Calculated properties

## Nb5Ba2O9 (space group P4/mmm, No. 123), Hf_Ba center, 1 in 4
mBEEF results
remark: doubtful: it includes the strain energy of another functional's geometry
ΔE_sub: 5.17 eV

## Zr2HfPb3O9 (space group P3m1, No. 156), Sn_Pb center (site 3 of 3), 1 in 9
WC results
remark: doubtful: it includes the strain energy of another functional's geometry
ΔE_sub: 0.19 eV